DFT results

Within r2SCAN, Zn₄Ca₂B₄ON (Cmmm, orthorhombic) (keeping the Ca₂Co₄B₄ON lattice) is found to have a mean nearest-neighbour (NN) spacing of 1.794 angstrom and an average of the 4 shortest interatomic distances from the Zn site of 2.099 angstrom.
Within HSE06, AuAgBa₂O₄ (C2/m, monoclinic) (strained +2.25% in shear between [100] and [001]) is found to have a mean nearest-neighbour (NN) spacing of 2.175 angstrom, a d_min(Ba–first shell) of 2.685 angstrom and a longest Ba bond length in the first coordination shell of 2.754 angstrom.
Ba2P (I41/amd) (on the lattice of Sr2P) was studied in r2SCAN, where its mean nearest-neighbour (NN) spacing equals 3.034 angstrom and its average of the 3 shortest interatomic distances from the Ba site equals 3.066 angstrom.
Within r2SCAN, Al₂Pd (Fm-3m, cubic) (strained +2.25% in shear between [110] and [001]) is found to have a mean nearest-neighbour (NN) spacing of 2.546 angstrom, a d_min(Pd–first shell) of 2.546 angstrom and a longest Pd bond length in the first coordination shell of 2.567 angstrom.
Within r2SCAN, Ba3Se2Te (P-3m1) (on the lattice of Sr3Se2Te) is found to have a mean nearest-neighbour (NN) spacing of 3.189 angstrom and an average of the 6 shortest interatomic distances from the Ba site of 3.213 angstrom.
Within r2SCAN, BiSnInAu₃ (R3, rhombohedral) (strained +3.6% in shear between [11-20] and [1-100]) is found to have a mean nearest-neighbour (NN) spacing of 2.862 angstrom, a d_min(In–first shell) of 2.861 angstrom and a longest In bond length in the first coordination shell of 3.174 angstrom.
Ga₃Au₄ (I4/mmm, tetragonal) (keeping the Au₄Al₃ lattice) was studied in r2SCAN, where its mean nearest-neighbour (NN) spacing equals 2.643 angstrom and its average of the 10 shortest interatomic distances from the Ga site equals 2.785 angstrom.
Pt₃NbS₈ (P-3m1, trigonal) (keeping the NbSn₃S₈ lattice) was studied in r2SCAN+rVV10, where its mean nearest-neighbour (NN) spacing equals 2.435 angstrom and its average of the 6 shortest interatomic distances from the Pt site equals 2.429 angstrom.